DFT results

[DFT-r2SCAN] ZnBe(SeCN)4 (space group I-4, no. 82): static εr = 4.4
[r2SCAN+rVV10] RhReAs2Te2 (space group P21, no. 4): static εr = 31.6
[DFT-r2SCAN] perovskite ErScO3: static εr = 27.9
[DFT-PBEsol] tetragonal BaO2: static εr = 16.1 [experiment: static permittivity 10.7 (298 K, at 2 MHz)]
[DFT-r2SCAN] Ca(SCN)2 (space group C2/c): static εr = 7.5
[r2SCAN+rVV10] CaAs2O6 (space group P-31m, no. 162): static εr = 9.6
[DFT-r2SCAN] SrLa4Ti4O15 (space group P321, no. 150): static εr = 83.2 [experiment: SrLa4Ti4O15 (P-3c1): static permittivity 43.7 (ceramic, microwave frequency, 98.9% dense)]
[DFT-r2SCAN] Mg2TiO4 (space group P4122, no. 91): static εr = 14.9 [experiment: Mg2TiO4 (Fd-3m): static permittivity 14.51 (ceramic, microwave frequency)]
[DFT-r2SCAN] Ca7Mg5Te4O24 (space group P2): static εr = 20.0
[DFT-r2SCAN] trirutile MgTa2O6: static εr = 31.4 [experiment: static permittivity 30.3 (ceramic, at microwave frequencies)]
[r2SCAN+rVV10] CsClO2 (space group Cmcm): static εr = 5.5
[r2SCAN+rVV10] Cs2PdI6 (space group I4/mmm, no. 139): static εr = 44.8
[DFT-HSE06] TaF5 (space group C2/m, no. 12): static εr = 3.9
[DFT-r2SCAN] chalcopyrite CuGaS2 (space group I-42d): static εr = 9.8 [experiment: static permittivity 7.6]
[r2SCAN+rVV10] LiGeBr3 (space group Pnma, no. 62): static εr = 11.8
[r2SCAN+rVV10] ordered TlBr0.5Cl0.5 (space group Fm-3m, no. 225): static εr = 39.7